Computed values

Pd2Bi (P-62m) | HSE06 (remark: doubtful: it includes the strain energy of another functional's geometry) | formation energy -0.41 eV per atom
Ca2TiIr3 (#194), Ta_Ti, sublattice concentration 1/6 | HSE06 (remark: doubtful: it includes the strain energy of another functional's geometry) | substitution energy 0.20 eV